At the r²SCAN level, Pb₂ZrRuO₆ [Fm-3m, No. 225] shows a cell volume per atom of 13.3 Å3/atom.
At the GGA-PBE level, NiNbS₄ [P-6m2, No. 187] shows a computed bandgap energy of 0.00 eV.
According to GGA-PBEsol, ordered In₀.₇₅Ga₀.₂₅N [P3m1, No. 156] (-0.5% biaxial strain parallel to (0001)) has a lattice constant a of 3.431 Å, a cell length c of 22.56 Å, a density of 6.792 g cm⁻³, an average nearest-neighbor distance of 2.068 Å, a shortest bond length from Ga to its first coordination sphere of 1.926 Å and a maximum distance from Ga to its first-shell neighbors of 2.059 Å.
At the GGA-PBEsol level, Mg₃SeTe₂ [Imm2, No. 44] shows a GH of 12.69 GPa, a Young's modulus E in the Hill approximation of 34.42 GPa, an isotropic Poisson ratio (VRH) of 0.356, a longitudinal sound speed in the polycrystalline material of 3.937 km/s and a transverse sound velocity vt of the polycrystalline aggregate of 1.863 km/s.
At the GGA-PBE level, ordered W₀.₅Mo₀.₅Al₅ [P312, No. 149] shows an average DOS within approximately ±0.4 eV of the Fermi level of 0.186 states/eV per atom.
According to GGA-PBEsol, ordered Ca₀.₅Sr₀.₅TiO₃ [P4/mmm, No. 123] has an E_form of -3.25 eV per atom.
At the MACE-MPA-0 (machine-learned potential) level, Ba₃Ti₂SnO₉ [Amm2, No. 38] (remark: without LO-TO splitting) shows a top zone-centre optical mode of 707 1/cm.
At the CHGNet 0.3.0 (machine-learned potential) level, SrCdO₂ [P4/mmm, No. 123] (at the lattice parameters of SrFeO₂) shows a bulk modulus K of 147 GPa.
According to PW91, Na₃NbO₈ [I-42m, No. 121] (+2% biaxial strain parallel to (001)) has an effective mass of electrons of 2.41 m_0.
At the GGA-PBEsol level, InLiO [Pmmm] (at 9 GPa) shows a cell volume per atom of 12.0 Å3/atom.
According to r²SCAN, SnPbGe₂P₂As₂ [Cm, No. 8] has an average DOS within approximately ±0.4 eV of the Fermi level of 0.286 states/eV per atom.
According to optB88-vdW, ordered Mg₀.₂₅Zn₀.₇₅O [P3m1, No. 156] (+2.4% biaxial strain parallel to (11-20)) has a cell volume per atom of 12.5 Å3/atom.